Simulation summary

We ran PBEsol ΔSCF on r²SCAN+rVV10 geometries on a surface N atom (bonded to 3 Si; 2.0 Å below the adsorbate-free surface's top heavy atom; N-Si 1.76 to 1.77 Å) beside intact adsorbed O3 on pristine β-Si₃N₄(101̄0) (coverage 0.76 per nm²) (remark: its lab check passed, but had no case like this; a bond of the surface opens) and found that its BE(N 1s) relative to E_vac of the surface prior to adsorption (single-line experimental calibration) is 403.69 eV and its nitrogen 1s core-electron binding energy shift (ΔCEBE) from the same level in the substrate is 0.03 eV.
When an N atom (bonded to 4 Ti at 2.05 to 2.12 Å and 1 Hf at 2.17 Å; 2.2 Å from the defect's centre; in the electrode's outer plane) at a Ti vacancy (in the electrode's outer plane) in a stack of amorphous HfO2 between TiN(001) electrodes is calculated with LAK ΔSCF on r²SCAN geometries (remark: atoms' shifts narrowly missed their lab check; one small model of the interface; the stack has a lower, rebuilt form), the N 1s XPS peak position in binding energy (E_F = 0, calibrated to one measured peak) is 396.68 eV and the N 1s BE shift vs. the mean BE inside the defect-free electrode is -0.38 eV.
We ran HSE06 ΔSCF on r²SCAN+rVV10 geometries on an N atom (in C6H18N3Sn; bonded to 2 C and Sn; one of 3 alike) of the adsorbed product of the step Si-H* + Sn(NMe2)4 → Si-Sn(NMe2)3* + HNMe2 on Si₀.₅Ge₀.₅(100)-(2×1):H with one H per dimer atom (coverage 0.82 per nm²) (remark: its lab check passed, but had no case like this; one random arrangement of the alloy; the product may have lower forms) and found that its BE(N 1s) relative to E_vac of the surface prior to adsorption (single-line experimental calibration) is 402.05 eV.
When an N atom (bonded to H, and to 3 Ir of the surface) of intact adsorbed NH on Ir(111) with a quarter monolayer of O adsorbed at fcc hollows in a (2×2) pattern (coverage 0.98 per nm²) is calculated with RPBE ΔSCF on r²SCAN+rVV10 geometries, the N 1s core-level binding energy (CLBE, Fermi-level reference, aligned to one measured peak) is 398.14 eV.
We ran PBEsol ΔSCF on r²SCAN+rVV10 geometries on an N atom (in a molecule with no bond to the surface; bonded to C and N; accepting 2 H bonds from O) of intact adsorbed 1,2,4-triazole on surface-hydroxylated (0001) α-Al₂O₃ (areal density of bridging OH = 15.3 nm⁻²) (coverage 0.73 per nm²) and found that its BE(N 1s) relative to E_vac of the surface prior to adsorption (single-line experimental calibration) is 404.51 eV.
When an N atom (in C8H26N4Zr; bonded to 2 C and Zr; one of 2 alike) of reacted Zr(NMe2)4 (turned into C8H26N4Zr (with H2 from the slab, on O)) on hydroxyl-covered monoclinic HfO₂(001) with a bridging OH density of 7.6 × 10¹⁴ cm⁻² (coverage 0.95 per nm²) is calculated with r²SCAN ΔSCF on r²SCAN+rVV10 geometries (remark: its lab check passed, but had no case like this; other products may be lower), the BE(N 1s) relative to E_vac of the surface prior to adsorption (single-line experimental calibration) is 403.07 eV.
When an N atom (in C12H35HfN4; bonded to 2 C and Hf) of reacted Hf(NEtMe)4 (turned into C12H35HfN4 (with H3 from the slab, on O)) on TiN(111), with a full layer of O in the places of the next N, and H on one O in three (coverage 0.62 per nm²) is calculated with PBEsol ΔSCF on r²SCAN+rVV10 geometries (remark: its lab check passed, but had no case like this; an idealized termination; other products may be lower; the hole is probably overscreened in this small cell; a charge-transfer final state, so the main line may lie higher), the N 1s core-level binding energy (CLBE, Fermi-level reference, aligned to one measured peak) is 399.58 eV and the nitrogen 1s core-electron binding energy shift (ΔCEBE) from the same level in the substrate is 2.15 eV.
When an N atom (bonded to 2 C and Zr, and to Si of the surface; one of 2 alike) of intact adsorbed Zr(NEtMe)4 on bare Si(100), with buckled dimers (p(2×2)) (coverage 0.42 per nm²) is calculated with HSE06 ΔSCF on r²SCAN+rVV10 geometries (remark: its lab check passed, but had no case like this; partly dissociated, with a bond stretched by over 18%), the BE(N 1s) relative to E_vac of the surface prior to adsorption (single-line experimental calibration) is 404.16 eV.
When an N atom (in C6H18N3Ti; bonded to 2 C and Ti; one of 2 alike) of the adsorbed product of the step Ti(NMe2)4 → Ti(NMe2)3* + NMe2* on clean Ni(111) surface (coverage 1.20 per nm²) is calculated with r²SCAN ΔSCF on r²SCAN+rVV10 geometries (remark: its lab check passed, but had no case like this; the product may have lower forms; the hole is probably overscreened in this small cell), the N 1s core-level binding energy (CLBE, Fermi-level reference, aligned to one measured peak) is 397.86 eV.
When an N atom (in a molecule with no bond to the surface; bonded to 2 C and Zr; one of 4 alike) of intact adsorbed Zr(NMe2)4 on SiO₂(101) (α-cristobalite, single SiOH: 4.9 nm⁻²) (coverage 0.61 per nm²) is calculated with r²SCAN ΔSCF on r²SCAN+rVV10 geometries (remark: its lab check passed, but had no case like this; at best metastable, as a reacted form is lower), the BE(N 1s) relative to E_vac of the surface prior to adsorption (single-line experimental calibration) is 403.52 eV.
We ran r²SCAN ΔSCF on r²SCAN+rVV10 geometries on an N atom (in C9H17N2Zr; bonded to 2 C and Zr) of reacted ZrCp(NMe2)3 (split into C9H17N2Zr (on Si and Ti) and C2H6N (on Ti)) on pristine (001) facet of C54-type TiSi₂ (coverage 0.64 per nm²) (remark: its lab check passed, but had no case like this; the thin slab distorts; the surface is metastable, as it has a lower form; other products may be lower) and found that its N 1s core-level binding energy (CLBE, Fermi-level reference, aligned to one measured peak) is 397.83 eV.
When an N atom (bonded to N, and to 2 Ta of the surface) of intact adsorbed N2 on bare cubic TaN(100), distorted (coverage 0.65 per nm²) is calculated with PBEsol ΔSCF on r²SCAN+rVV10 geometries (remark: its lab check passed, but had no case like this; the thin slab distorts; the surface is metastable, as it has a lower form; the slab is probably too thin, so it may be 0.4 eV off), the N 1s core-level binding energy (CLBE, Fermi-level reference, aligned to one measured peak) is 398.94 eV and the nitrogen 1s core-electron binding energy shift (ΔCEBE) from the same level in the substrate is 0.30 eV.
When an N atom (in C8H26HfN4; bonded to 2 C and Hf; one of 2 alike) of reacted Hf(NMe2)4 (turned into C8H26HfN4 (with H2 from the slab, on O)) on OH-terminated AlN(0001) with H₂O replacing OH on one in four of the top Al atoms (coverage 1.00 per nm²) is calculated with HSE06 ΔSCF on r²SCAN+rVV10 geometries (remark: its lab check passed, but had no case like this; the slab has an unscreened polarization field; the surface is metastable, as it has a lower form; the slab's own field lowers the top's lines by roughly 0.55 eV against the substrate's; other products may be lower), the BE(N 1s) relative to E_vac of the surface prior to adsorption (single-line experimental calibration) is 403.73 eV and the nitrogen 1s core-electron binding energy shift (ΔCEBE) from the same level in the substrate is 1.83 eV.
When an N atom (in C4H14N2OZr; bonded to H, 2 C and Zr; donating an H bond to O) of the adsorbed product of the step O-Zr(NMe2)3* + H2O → O-Zr(NMe2)2(OH)* + HNMe2 (earlier: Zr(NMe2)4 binds at O-H and loses NMe2 as HNMe2) on a-Ta₂O₅ (4.7 OH/nm²) (coverage 0.79 per nm²) is calculated with PBEsol ΔSCF on r²SCAN+rVV10 geometries (remark: its lab check passed, but had no case like this; one small patch, and a learned potential made the glass; the surface is metastable, as it has a lower form; one NMe2 had taken a further hydrogen beforehand, which the equation doesn't show; the product may have lower forms), the BE(N 1s) relative to E_vac of the surface prior to adsorption (single-line experimental calibration) is 404.76 eV.
We ran PBEsol ΔSCF on r²SCAN+rVV10 geometries on an N atom (bonded to 2 C and Si, and to Zr of the surface; one of 2 alike) of intact adsorbed SiH(NMe2)3 on hydroxylated monoclinic ZrO2(-111), with 4.5 bridging OH per nm² (coverage 0.75 per nm²) (remark: its lab check passed, but had no case like this; a bond of the surface opens) and found that its BE(N 1s) relative to E_vac of the surface prior to adsorption (single-line experimental calibration) is 404.01 eV.
We ran PBEsol ΔSCF on r²SCAN+rVV10 geometries on an N atom (in C6H18HfN3; bonded to 2 C and Hf; one of 3 alike) of the adsorbed product of the step Ge-H* + Hf(NMe2)4 → Ge-Hf(NMe2)3* + HNMe2 on Ge(111), with one H on each top Ge atom (coverage 0.80 per nm²) (remark: its lab check passed, but had no case like this; the product may have lower forms) and found that its BE(N 1s) relative to E_vac of the surface prior to adsorption (single-line experimental calibration) is 403.19 eV.
When an N atom (bonded to 2 C, and to Ga of the surface) of intact adsorbed pyridine on bare GaN(10-10) (coverage 1.01 per nm²) is calculated with HSE06 ΔSCF on r²SCAN+rVV10 geometries (remark: its lab check passed, but had no case like this; less sure, as electrons probably drifted into a level that the hole pulls down), the BE(N 1s) relative to E_vac of the surface prior to adsorption (single-line experimental calibration) is 405.59 eV and the nitrogen 1s core-electron binding energy shift (ΔCEBE) from the same level in the substrate is 3.80 eV.
When an N atom (bonded to 1 C at 1.56 Å and 2 Si at 1.77 to 1.80 Å; bonded to the added C; 1.1 Å into the 4H-SiC from the interface) at C on Si's site (charge 0; 2.3 Å into the 4H-SiC from the interface) in a stack of SiO₂/4H-SiC(112̄0) structure after nitridation is calculated with HSE06 ΔSCF (remark: atoms' shifts narrowly missed their lab check; one small model of the interface), the binding-energy separation between the N 1s core level and the 4H-SiC VBM (calibrated with one measured line) is 396.51 eV.
We ran r²SCAN ΔSCF on r²SCAN+rVV10 geometries on an N atom (in C4H13N2OSn; bonded to 2 C and Sn, and to Ga of the surface) of the adsorbed product of the step O-Sn(NMe2)3* + H2O → O-Sn(NMe2)2(OH)* + HNMe2 (earlier: Sn(NMe2)4 binds at O-H and loses NMe2 as HNMe2) on hydroxylated β-Ga₂O₃(010) (5.8 terminal OH/nm², 5.8 bridging OH/nm²) (coverage 0.73 per nm²) (remark: its lab check passed, but had no case like this; the product may have lower forms) and found that its BE(N 1s) relative to E_vac of the surface prior to adsorption (single-line experimental calibration) is 403.80 eV.
When an N atom (bonded to 2 C, and to La of the surface) of intact adsorbed pyridine on hydroxylated hexagonal La2O3(0001), with 10.0 OH per nm² (coverage 0.83 per nm²) is calculated with HSE06 ΔSCF on r²SCAN+rVV10 geometries (remark: its lab check passed, but had no case like this; one of several forms of this termination; the surface is metastable, as it has a lower form; a little less sure, as it converged slowly), the BE(N 1s) relative to E_vac of the surface prior to adsorption (single-line experimental calibration) is 403.84 eV.
We ran r²SCAN ΔSCF on r²SCAN+rVV10 geometries on an N atom (bonded to 2 C and Ta, and to Ga of the surface) of intact adsorbed Ta(NMe2)5 on pristine GaAs (110) facet (coverage 0.74 per nm²) (remark: its lab check passed, but had no case like this) and found that its BE(N 1s) relative to E_vac of the surface prior to adsorption (single-line experimental calibration) is 403.15 eV.
We ran HSE06 ΔSCF on r²SCAN+rVV10 geometries on an N atom (in C8H21N2Si; bonded to 2 C and Si) of reacted SiH2(NEt2)2 (split into C8H21N2Si (on Cu and O) and H (on Cu)) on pristine Cu₂O (111) facet (coverage 0.81 per nm²) (remark: its lab check passed, but had no case like this; another termination may be more stable; the surface is metastable, as it has a lower form; includes a rearrangement of the slab; other products may be lower) and found that its BE(N 1s) relative to E_vac of the surface prior to adsorption (single-line experimental calibration) is 404.00 eV.
When an N atom (bonded to 5 Ti at 1.96 to 2.11 Å; 2.2 Å from the defect's centre; 1.1 Å into the electrode from the electrode's outer plane that the polarization points towards) at a Ti vacancy (2.3 Å into the electrode from the electrode's outer plane that the polarization points towards) in a stack of o-Hf₀.₅Zr₀.₅O₂ layer with TiN(111) contacts on both sides and a surplus of 5.6 O atoms per nm² is calculated with r²SCAN ΔSCF (remark: atoms' shifts narrowly missed their lab check; one small model of the interface; the oxide has a head-to-head domain wall), the N 1s XPS peak position in binding energy (E_F = 0, calibrated to one measured peak) is 397.09 eV and the N 1s BE shift vs. the mean BE inside the defect-free electrode is 0.12 eV.
When an N atom (bonded to 2 N, and to W of the surface) of intact adsorbed benzotriazole on clean W(110) surface (coverage 0.88 per nm²) is calculated with RPBE ΔSCF on r²SCAN+rVV10 geometries (remark: its lab check passed, but had no case like this), the N 1s core-level binding energy (CLBE, Fermi-level reference, aligned to one measured peak) is 399.13 eV.
When an N atom (bonded to 2 C and Si, and to Si of the surface) of intact adsorbed SiH3(NMe2) on clean CoSi₂(111) surface with Si–Co–Si trilayer termination (coverage 0.91 per nm²) is calculated with RPBE ΔSCF on r²SCAN+rVV10 geometries (remark: its lab check passed, but had no case like this; at best metastable, as a reacted form is lower), the N 1s core-level binding energy (CLBE, Fermi-level reference, aligned to one measured peak) is 399.90 eV.
We ran RPBE ΔSCF on r²SCAN+rVV10 geometries on an N atom (bonded to 4 Al of the surface) of reacted NF3 (split into N (on Al) and 3 × F (on Al)) on clean Al(111) surface (coverage 0.91 per nm²) (remark: its lab check passed, but had no case like this; other products may be lower) and found that its N 1s core-level binding energy (CLBE, Fermi-level reference, aligned to one measured peak) is 396.48 eV.
When an N atom (in C2H6N; bonded to 2 C, and to 2 Ta of the surface) of the adsorbed product of the step Hf(NMe2)4 → Hf(NMe2)3* + NMe2* on clean Ta(110) surface (coverage 0.81 per nm²) is calculated with PBEsol ΔSCF on r²SCAN+rVV10 geometries (remark: its lab check passed, but had no case like this; the product may have lower forms), the N 1s core-level binding energy (CLBE, Fermi-level reference, aligned to one measured peak) is 398.74 eV.
We ran HSE06 ΔSCF on r²SCAN+rVV10 geometries on an N atom (in C2H8NOSn; bonded to H, 2 C and Sn; donating an H bond to O) of the adsorbed product of the step (O)2Sn(NMe2)2* + H2O → (O)2Sn(NMe2)(OH)* + HNMe2 (earlier: Sn(NMe2)4 binds at O-H and loses NMe2 as HNMe2, then the grafted group loses NMe2 as HNMe2 to another O-H) on hydroxylated SnO₂(110) surface of rutile carrying 4.7 terminal plus 4.7 bridging OH per nm² (coverage 0.78 per nm²) (remark: its lab check passed, but had no case like this; one NMe2 had taken a further hydrogen beforehand, which the equation doesn't show; the product may have lower forms) and found that its BE(N 1s) relative to E_vac of the surface prior to adsorption (single-line experimental calibration) is 405.72 eV.
When an N atom (in C5H16NSi2; bonded to H and 2 Si, and to Pt of the surface) of reacted SiMe3(NHSiMe3) (split into C5H16NSi2 (on Pt) and CH3 (on Pt)) on clean Pt(111) surface (coverage 0.94 per nm²) is calculated with RPBE ΔSCF on r²SCAN+rVV10 geometries (remark: its lab check passed, but had no case like this; other products may be lower), the N 1s core-level binding energy (CLBE, Fermi-level reference, aligned to one measured peak) is 397.89 eV.
We ran PBEsol ΔSCF on HSE06 geometries on an added N atom (bonded to 1 Ga at 1.87 Å and 2 Hf at 1.98 to 2.06 Å; 0.8 Å into the amorphous HfO2 from the interface) at an O vacancy with 2 N in place of 2 O beside it (charge 0; 0.2 Å into the amorphous InGa3Zn2O8 from the interface) in a stack of a-HfO₂/a-InGa₃Zn₂O₈ stack (remark: atoms' shifts narrowly missed their lab check; one small model of the interface; includes a wider rearrangement of the stack; atoms move off their sites) and found that its core-level N 1s binding energy (on a scale that puts the mean O 1s line of the amorphous HfO2 at 531 eV, calibrated to one measured line of each element) is 396.63 eV.
We ran PBEsol ΔSCF on r²SCAN+rVV10 geometries on an N atom (bonded to 2 C and Hf) of intact adsorbed Hf(NMe2)4 on bare (112̄0) face of 4H-SiC (coverage 0.93 per nm²) (remark: its lab check passed, but had no case like this; partly dissociated, with a bond stretched by over 18%) and found that its BE(N 1s) relative to E_vac of the surface prior to adsorption (single-line experimental calibration) is 404.54 eV.
We ran LAK ΔSCF on r²SCAN geometries on an N atom (bonded to 5 Ti at 1.97 to 2.37 Å; 3.1 Å from the defect's centre; in the electrode's outer plane) at O on N's site (in the electrode's outer plane) in a stack of monoclinic ZrO2(010) between TiN(001) electrodes with 5.5 more O per nm² (remark: atoms' shifts narrowly missed their lab check; one small model of the interface) and found that its N 1s XPS peak position in binding energy (E_F = 0, calibrated to one measured peak) is 396.19 eV and its N 1s BE shift vs. the mean BE inside the defect-free electrode is -0.92 eV.